DFT results

Ta2NbSe4 in Pm (on the lattice of Ta2NbTe4) was studied in r2SCAN, where its density of states within about 0.4 eV of the Fermi level equals 0.576 states/eV per atom. Co₂MgRhSc₄ in R3̄m was studied in r2SCAN, where its density equals 5.221 g/cm³, its mean distance to the nearest neighbour equals 2.735 Å, its lattice constant a equals 4.544 Å, its lattice constant c equals 22.67 Å and its mean distance from the Mg site to its 8 nearest neighbours equals 2.864 Å. Ga₂Gd₉Zn in Cmmm was studied in r2SCAN, where its bulk modulus equals 47 GPa. Sc2CF2 in P-3m1 was studied in r2SCAN+rVV10, where its mean electron mass equals 0.62 m_e.